Computed values

| Formula | Symmetry | Case | Method | Remark | Result |
|---|---|---|---|---|---|
| Si | - | Sn_Si–S_Si complex, net spin 1 μB at charge +1 and 0 μB at charge 0 | HSE06 | such energies were too low in their lab check | vertical transition energy for radiative electron capture, initial charge state +1 0.16 eV; vertical absorption energy for exciting an electron from the defect at charge 0 to the conduction band 0.20 eV; photon energy of vertical emission on hole capture at charge 0, if radiative 0.94 eV; vertical photoionization energy for hole emission from charge state +1 0.97 eV |
| one Cs atom on a perfect, vacancy-free 1T-TiS2 ML sheet (freestanding) | - | at the transition state for passing through | r2SCAN+rVV10 | - | distortion energy of the sheet 5.62 eV |
| a-Ta2O5 with a surface OH coverage of 4.7 per nm² | - | reaction [C2H5O]* + HfCl4 → Cl* + [C2H5O]HfCl3 at a full inhibitor layer of ethanol (bound by EtOH + OH* → C2H5O* + H2O; 4.7 per nm²), 1.27 nm² cell, gas at 10 Pa | transition-state theory on optB88-vdW//r2SCAN+rVV10 | not checked against measurements; from a constrained structure, not a true saddle; in the adsorbed product the ligand only bridges to the surface; one patch of a glass that a learned potential made; the products lie above the transition state; the slab has a lower form; the top may be a constrained point on the way into the layer; with estimated vibrations | log10(r_net / s⁻¹) per site at 150 °C, competing reactions neglected 2.5; log10(r_net / s⁻¹) per site at 250 °C, competing reactions neglected 1.9; log10(r_net / s⁻¹) per site at 350 °C, competing reactions neglected 1.6 |
| SiClF2* → SiClF* + F* on the Si-terminated TaSi2(10-12) surface | - | - | harmonic transition-state theory on RPBE//rev-vdW-DF2 | a lower minimum than the products' lies just after the saddle | log10 of the reverse reaction rate per site in s⁻¹ at unit coverages and 300 °C 12.4 |
| a-In-Zn-O (cation ratio In:Zn = 1:3) | - | O atom (bonded to 4 Zn; 1.93 Å from the defect) at interstitial H (charge +1; as a hydroxyl; nearest metals Zn at 2.5 Å, Zn at 2.5 Å, Zn at 2.6 Å, Zn at 2.6 Å and Zn at 2.6 Å) | r2SCAN | not checked against measurements; a learned potential made the glass; includes a lasting rearrangement of the glass; without the cell's charged background, about 0.2 eV higher per unit of positive charge; with the core hole its sign may differ | O 1s binding energy shift in the initial-state approximation, relative to the O mean in the pristine film -0.10 eV; O 1s BE shift (initial state only, same atom, defective minus pristine) 0.20 eV |
| Ga1 In1 O4 Zn1 | P2/m, no. 10 | F_i–W_In complex, Ga and Zn ordered in rows, charge +2, on the In site with 6 O at 2.17 to 2.23 Å | r2SCAN | such values missed their lab check | O 1s core-electron binding energy shift ΔCEBE referenced to defect-free bulk (initial-state model, mean of 2 atoms at a distance of 3.4 Å from the defect centre) 0.41 eV; initial-state chemical shift of the oxygen 1s binding energy, referenced to the perfect host, for the atom with the 3rd highest value among 3 distinct kinds located 3.8 Å from the centre of the defect 0.22 eV; O 1s BE(defective) − BE(pristine), initial state only, single atom, 2nd highest value of 3 kinds of site at 3.8 Å from the defect centre 0.33 eV; O 1s binding energy shift from the defect-free crystal in the initial-state approximation, for one atom 3.8 Å from the defect centre (highest value of 3 site types at this distance) 1.31 eV |
| hydroxylated (-111) surface of monoclinic HfO2 with 2.3 terminal and 2.3 bridging OH groups per nm² | - | C atom (in C7H12HfNO; bonded to 3 H and N; one of 2 alike) of the adsorbed product of the step O-Hf(C5H5)(NMe2)2* + H2O → O-Hf(C5H5)(NMe2)(OH)* + HNMe2 (earlier: HfCp(NMe2)3 binds at O-H and loses NMe2 as HNMe2), coverage 0.76 per nm² | PBEsol ΔSCF on r2SCAN+rVV10 geometries | its lab check passed, but had no case like this; the product may have lower forms | C 1s binding energy (referenced to the vacuum level of the adsorbate-free surface, calibrated to one measured line) 290.10 eV |
| Σ27 (552)[1-10] symmetric tilt grain boundary in fcc Ir | - | - | r2SCAN | - | minimum Ir-Ir distance 2.49 angstrom |
| H on O's site in a stack of amorphous Al2O3 between Mo(110) electrodes with 6.2 more O per nm² | - | 1.0 Å from the electrode's outer plane at interface 1, at a site bonded to 1 Al + 3 Mo, 8.9×10¹³ per cm² | LAK | one site in one model | Bader electron transfer from the defect to the electrode 0.62; charge state of the H atom by Bader charge partitioning -0.54 e |
| O interstitial in a metal–insulator–metal stack of amorphous ZrO2 with Pt(111) electrodes | - | 1.1 Å from the electrode's outer plane at interface 1, 9.9×10¹³ per cm² | PBEsol | one site in one model; only its sign was checked against measurements | change in the barrier to electrons at the gate electrode (positive when the effective work function goes up) -0.01 eV |
| HfF4 surface with (100) orientation | - | reaction Hf* + 4 F* + 2 HBr(g) → Hf vacancy + HfF2Br2(g) + 2 HF(g) at a top Hf atom (originally bonded to 6 F), 1.52 nm² cell | HSE06-D3(BJ)//r2SCAN+rVV10 | r2SCAN+rVV10 missed its lab check on which materials etch | overall reaction energy per removed atom 3.44 eV |
| amorphous In-Ga-Zn oxide (In:Ga:Zn = 1:4:1) | - | Ga atom (neighbours O at 1.86, 1.89, 1.90 and 1.95 Å; nearest metal Ga at 2.90 Å; 2.39 Å from the defect) at an O vacancy holding one H (charge 0; as H on metal; the missing O was bonded to 1 In and 3 Ga; nearest metals Ga at 1.8 Å, Ga at 2.0 Å, Ga at 2.4 Å, In at 2.5 Å and Ga at 3.3 Å) | r2SCAN | a learned potential made the glass; this form is never the stable one in HSE06 | site-projected s spin magnetisation (PAW sphere) 0.017 electrons; p-projected spin density integrated over the atomic PAW sphere 0.028 electrons; net spin of d character in the atom's projector augmented-wave sphere 0.015 electrons |
| a single Cu adatom on TiN(111), with a full layer of O in the places of the next N | - | - | transition-state theory on r2SCAN+rVV10 | this method missed its lab check on barriers; an idealized termination; only a scale, as the barrier is under 3 kT | site-to-site jump frequency per path along the easiest direction at 400 °C 1.7e+11 s⁻¹ |
| HfZrO4 | P-1 | Na on Hf's site, an ordered alloy | DD-RSH-CAM | - | donor level (+/0) above Ev 1.49 eV; donor level (+/0) below Ec 5.02 eV; acceptor level (0/−) above Ev 2.25 eV; acceptor level (0/−) below Ec 4.26 eV; transition level (−/3−) above Ev 2.35 eV; transition level (−/3−) below Ec 4.16 eV |
| AlN (wurtzite), Ga content 16.7% and Y content 16.7% of cation sites | - | stress-free, one quasi-random Al32Ga8Y8N48 cell | LDA | the same calculation in r2SCAN+rVV10 missed its lab check | high-frequency relative permittivity ε∞ perpendicular to c 5.29; high-frequency relative permittivity ε∞ along c 5.40 |
| anatase TiO2 with 1 Y for Ti and 1 P for Ti in 8 formula units | - | lowest arrangement found, stress-free, space group Cm | LDA | not checked against measurements; the anatase cell is partly reconstructed | calculated band gap Eg 2.29 eV |
| gas-phase reaction P(CF3)3 → P(CF3)2 + CF3 | - | - | a collision-limit estimate on ωB97M-V//PBE0-D3(BJ) | not checked against measurements | log10 of an upper bound on the high-pressure rate constant in s⁻¹ at 200 °C -12.5; log10 of an upper bound on the high-pressure rate constant in s⁻¹ at 300 °C -6.8; log10 of an upper bound on the high-pressure rate constant in s⁻¹ at 400 °C -2.8 |
| amorphous WO3 with 4.1 OH per nm² (a model of tungsten's native oxide) | - | MoCl5 adsorbed on a full inhibitor layer of (dimethylamino)trimethylsilane (bound by SiMe3(NMe2) + H* → SiC3H9* + C2H7N; 2.7 per nm²), less one molecule per cell,, 1.46 nm² cell, gas at 10 Pa | transition-state theory on HSE06-D3(BJ)//r2SCAN+rVV10 | not checked against measurements; one patch of a glass that a learned potential made; with estimated vibrations | log10 θ_mol,eq (fractional, non-reactive) at 400 °C -6.4 |
| structural model 2 of the SiO2 film on Si3N4 | - | Si atom (bonded to 1 H at 1.47 Å and 3 N at 1.76 to 1.79 Å; 2.4 Å into the amorphous Si3N4 from the interface) in a stack | r2SCAN ΔSCF on HSE06 geometries | atoms' shifts narrowly missed their lab check; one small model of the interface; the frozen core made Si's shifts 12% too large in test molecules | Si 2p XPS peak shift towards higher binding energy from the average position inside the amorphous Si3N4 0.30 eV |
| Ni(CH2CHCH2)Cp adsorbed on Al/Ni-terminated NiAl(110) | - | - | r2SCAN+rVV10//rev-vdW-DF2 | the same calculation in rev-vdW-DF2 missed its lab check on binding energies | ΔG of adsorption at 200 °C and a pressure of 10 Pa, harmonic adsorbate model 0.60 eV; ΔG of adsorption at 300 °C and a pressure of 10 Pa, harmonic adsorbate model 0.84 eV; ΔG of adsorption at 400 °C and a pressure of 10 Pa, harmonic adsorbate model 1.09 eV |
| tetragonal (P42/nmc) Hf0.5Zr0.5O2 | - | clamped to the polar phase's (001) plane at +1% biaxial strain, in its own lowest orientation, one quasi-random Hf16Zr16O64 cell | r2SCAN+rVV10 | not checked against measurements | mean optical dielectric constant 4.89 |
| C-doped GaAs (F-43m, 3.4×10²⁰ cm⁻³, 1.56% of As sites substituted) | - | periodic array of neutral dopants, at the undoped r2SCAN lattice, no spin-orbit coupling | r2SCAN | not checked against measurements | EV − EF (undoped host with the same number of holes in jellium) 0.143 eV |
| single gas-phase pair of neutral O and Ga atoms | - | lowest electronic state found, spin-unrestricted | scalar-relativistic r2SCAN | - | expectation value of the S² operator with the atoms 1.5 Å apart 0.76 |
| the reaction CH3C* → CH3* + C* on Si-terminated Mo3Si(110) | - | - | RPBE//rev-vdW-DF2 | - | intrinsic activation energy of the surface step, from the adsorbed reactant 1.93 eV |
| OH-terminated α-Al2O3(0001) with 15.3 bridging OH nm⁻² | - | band of the O-H stretch of weakly hydrogen-bonded OH bonded to two Al (the higher in wavenumber of 2 such; 2 modes per cell) at the reacting site after the step O-H* + MoOCl4 → O-MoOCl3* + HCl, 1.4 nm² cell | rev-vdW-DF2 | the product may have lower forms | average length of the stretching bonds 0.977 angstrom |
| cation–anion co-doped tetragonal HfO2 (P42/nmc) with Nb on 12.5% of cation sites and N on 6.25% of anion sites | - | stress-free, one quasi-random Hf28Nb4O60N4 cell | r2SCAN+rVV10 | the tetragonal cell is distorted, and is tetragonal only on average | average Born effective charge of Nb 5.89 e; average Born effective charge of Hf 5.34 e; average Born effective charge of O -2.67 e; average Born effective charge of N -3.13 e |
| amorphous Ga-Zn oxide (Ga:Zn = 1:5) | - | O atom (neighbours Zn at 1.93 Å (which has 4 O), Zn at 1.94 Å (4 O), Zn at 1.96 Å (4 O), Zn at 2.06 Å (5 O); 3.55 Å from the defect) at an O vacancy (charge 0; the missing O was bonded to 4 Zn; nearest metals Zn at 1.5 Å, Zn at 1.6 Å, Zn at 2.3 Å, Zn at 2.4 Å and Zn at 3.6 Å) | r2SCAN | such values missed their lab check; a learned potential made the glass | C_Q(¹⁷O) -2.12 MHz; electric field gradient asymmetry parameter 0.80 |
| amorphous SiO2 with 4.1 Si-CH3 per nm² | - | aniline adsorbed, 1.45 nm² cell | HSE06-D3(BJ)//r2SCAN+rVV10 | not checked against measurements; one patch of a glass that a learned potential made; the slab may have a lower form | molecular E_ads, negative for exothermic adsorption -0.93 eV |
| clean (0001) surface of ruthenium | - | tetrakis(dimethylamido)titanium adsorbed on a full inhibitor layer of (dimethylamino)trimethylsilane (bound by SiMe3(NMe2) → SiC5H14N* + ½ H2; 1.9 per nm²), 1.57 nm² cell | rev-vdW-DF2//r2SCAN+rVV10 | not checked against measurements | molecular E_ads, negative for exothermic adsorption -0.58 eV |
| H3PO4-mediated Si–O bond hydrolysis in Si(OSiH3)(OH)2–OSiH3 (SiO2 cluster model) in water | - | 3 further explicit waters, etchant at 1 mol/L, associative path | ωB97M-V/SMD//B3LYP-D4 | this method missed its lab check | Eel(product complex) − Eel(separated reactants) -33.0 kJ mol⁻¹ |
| tetragonal (P42/nmc) HfO2 with Sm on 12.5% of the cation sites and compensating vacancies on 3.12% of the O sites | - | stress-free, one quasi-random Hf28Sm4O62 cell | r2SCAN+rVV10 | the tetragonal cell is distorted, and is tetragonal only on average; nearer to cubic than to tetragonal | Sm effective coordination number 7.5; mean bond distance of Sm to its bonded neighbours 2.368 angstrom; Hf effective coordination number 6.7; mean bond distance of Hf to its bonded neighbours 2.139 angstrom; O effective coordination number 3.4; mean bond distance of O to its bonded neighbours 2.158 angstrom |
| gas-phase abstraction Ru(CH2CHCHCH2)(PhEt) + CH3 → Ru(cyclo[C(CH2CH2)CHCHCHCHCH])(CH2CHCHCH2) + CH4 | - | PhEt: ethylbenzene | transition-state theory with Eckart tunneling on r2SCAN-D4//ωB97X-D3(BJ) | not checked against measurements | log10 k at 100 °C (high-pressure limit, k in cm³ molecule⁻¹ s⁻¹) -19.1; log10 k at 200 °C (high-pressure limit, k in cm³ molecule⁻¹ s⁻¹) -18.1; log10 k at 300 °C (high-pressure limit, k in cm³ molecule⁻¹ s⁻¹) -17.4; log10 k at 400 °C (high-pressure limit, k in cm³ molecule⁻¹ s⁻¹) -16.8 |